Simulation summary

Calculations on ZnPt₄La (space group Cmmm) with MACE-MPA-0 (machine-learned potential) (remark: without LO-TO splitting) yield an ω_max(Γ) of 212 1/cm.
Calculations on PdTa₂ (space group P4/nmm) (+1.5% shear strain between [001] and [100]) with r2SCAN+D3(BJ) yield a density of states N(E) averaged over approximately E_F ± 0.2 eV of 0.771 states/eV per atom, a total energy per atom referenced to zero strain of 1.111 meV atom⁻¹ and a shear stress of 1.425 GPa.